V5WRu4 (110) (space group P4/mmm), 8.5 Å film
functional: DFT-PBEsol
mean density of states in a window of roughly ±0.2 eV centred on E_F: 0.996 states/eV per atom

Pd4Au2Cu5 (100) (space group C2/m), 19.2 Å film
functional: DFT-PBEsol
remark: doubtful
mean density of states in a window of roughly ±0.2 eV centred on E_F: 0.347 states/eV per atom

Be2Re (10-10) (space group P6_3/mmc), 3.8 Å film
functional: DFT-HSE06
mean density of states in a window of roughly ±0.2 eV centred on E_F: 0.271 states/eV per atom

Ta4Co5 (space group I4/mmm), (100) surface, 12.0 Å film
functional: DFT-PBEsol
mean density of states in a window of roughly ±0.2 eV centred on E_F: 0.976 states/eV per atom

Fe2CoNi (11-20) (space group R3m), 6.2 Å film
functional: DFT-PBEsol
remark: doubtful: the cells may differ in a second way, such as a distortion that only some of them made, so their differences needn't come from the stated change
mean density of states in a window of roughly ±0.2 eV centred on E_F: 1.173 states/eV per atom
spin polarisation near the Fermi level: -61.69 %

TaNbMoMn (space group P4mm)
functional: DFT-HSE06
mean density of states in a window of roughly ±0.2 eV centred on E_F: 0.643 states/eV per atom
avg. Fermi velocity v_F: 5.038 10⁵ m/s

Ta5Ni8 (10-11) (space group R-3m), 4.1 Å film
functional: DFT-PBEsol
mean density of states in a window of roughly ±0.2 eV centred on E_F: 1.218 states/eV per atom

YSc2Pd3 (space group P4/mmm), (110) surface, 9.4 Å film
functional: r²SCAN+SOC
mean density of states in a window of roughly ±0.2 eV centred on E_F: 0.559 states/eV per atom